Compound; Symmetry; Case; Functional; Result; measured
NaCl-type AsSn; -; -; PBE+rVV10L; incompressibility 69 GPa; -
NiSn₂; P-3m1, #164; -; RPBE; formation energy per atom -0.02 eV/atom; -
Al₂As₂InP; P3m1, #156; -; PBEsol+D3(BJ); calculated band-gap energy 0.86 eV; -
HfN; P6₃/mmc, #194; -; r2SCAN; electrical resistivity at 300 K 17.1 μΩ·cm; HfN (fcc, Fm-3m): resistivity = 33 μΩ cm
Ag₂AlNi; F-43m, #216; on the lattice of NiCu2Al; r2SCAN; incompressibility 384 GPa; -
MAX-phase CGeTi₂; -; +0.75% uniaxial strain along [0001]; PBEsol; ⟨ε⊥⟩ -0.199 %; -
CuO₂Sc; P6₃/mmc, #194; on the lattice of CuInO2; PBEsol; "average nearest-neighbor distance 1.937 angstrom; avg. NN distance at the Sc site (6 neighbors) 2.168 angstrom"; -
C₃NTi₄; Pm-3m, #221; -; PBEsol; incompressibility 279 GPa; -
GaAl2P3; Imm2; -; PBEsol+SOC; calculated smallest direct gap 1.783 eV; -
GeTi; P6₃mc, #186; on the lattice of SnGe; HSE06; calculated smallest direct gap 1.150 eV; -
zinc-blende SZn; -; -1.2% biaxial strain in the (001) plane; PBEsol on HSE06 bands + SOC; "spherically averaged electron mobility μn (300 K) 469.8 cm2/V·s; μn (∥ strain plane, avg., 300 K) 468.8 cm2/V·s; electron mobility μe normal to the strain plane at room temperature 471.7 cm2/V·s; one-third of the trace of the hole mobility tensor at room temperature 58.61 cm2/V·s; μh (strain-plane average, 300 K) 60.37 cm2/V·s; 300 K hole mobility in the direction normal to the strained plane 55.08 cm2/V·s"; "unstrained SZn (sphalerite, F-43m): electron mobility = 180 cm²/(V s) (298 K); unstrained SZn (β, zincblende, F-43m): hole mobility = 10 cm²/(V s)"
AuInPdSn; P3m1, #156; -; r2SCAN; "direction-averaged ρλ 9.539 10⁻¹⁶ Ω m²; (ρλ)_ab 8.592 10⁻¹⁶ Ω m²; ρλ along the c-axis 12.24 10⁻¹⁶ Ω m²; Poisson's ratio (Voigt–Reuss–Hill average) 0.402"; -